| Crystal | Space group | System | Functional | Result | measured |
|---|---|---|---|---|---|
| NaLa₂Cu₃O₆ | No. 123 | - | HSE06 hybrid DFT | theoretical band gap 2.81 eV | - |
| GaMoO₂ | No. 11 | - | r2SCAN meta-GGA | largest atomic moment 1.60 μB; magnetisation 0.00 T; size of the spin polarisation at Fermi level 0.00 %; lead of parallel spins over the best other order -174 meV per magnetic atom | - |
| PtGeO₃ | No. 62 | - | r2SCAN meta-GGA | theoretical band gap 1.08 eV | - |
| MgBeTe₂ | No. 122 | - | derived from diffusion Monte Carlo on cohesion (with LDA's fixed nodes) and from the RPA on formation and cohesion (on r2SCAN's orbitals) | shortfall of the RPA's cohesive energy 0.19 eV per atom | - |
| LuMoGe | No. 62 | - | r2SCAN meta-GGA | formation energy -0.57 eV per atom | - |
| AlPO₄ | No. 121 | - | r2SCAN meta-GGA | bulk modulus 50 GPa | AlPO4 (phase not stated): bulk modulus = 36 GPa |
| Mn₂CrSbS₆ | No. 12 | - | r2SCAN+U+rVV10 | volume 20.3 Å³ per atom | - |
| millerite (NiS) | R3m | (10-11) surface | r2SCAN meta-GGA | surface energy 0.71 J/m² | - |